First-principles data

## Co$_2$Sb$_2$TeS in P2$_1$, No. 4
LDA results
remark: doubtful: it includes the strain energy of another functional's geometry
ΔE$_{mix}$ vs. P21/c CoSbS and P21/c CoSbTe: 76.87 meV/atom